Q: What does r2SCAN give for cleavage on the (101) plane of ZrSi2 in Cmcm (C49 structure, axes c < a < b) (remark: this method missed its lab check; may depend on the slab's thickness; leaves out plastic flow and lattice trapping)?
A: The mode I critical stress intensity factor from the Griffith criterion, minimized over crack-front directions is 0.94 MPa m^0.5 and the Griffith fracture toughness K_Ic (max. over crack front orientations) is 0.95 MPa m^0.5.

Q: What does r2SCAN give for decohesion between adjacent (101) planes in Ga₂O₃ in C2/m, monoclinic (β-gallia-type structure, axes b < c < a, β = 104°) (remark: this method missed its lab check; may depend on the slab's thickness; the clean faces are a reconstruction, which may need heat to form; leaves out plastic flow and lattice trapping)?
A: The mode I critical stress intensity factor from the Griffith criterion, minimized over crack-front directions is 0.85 MPa m^0.5 and the Griffith fracture toughness K_Ic (max. over crack front orientations) is 0.88 MPa m^0.5.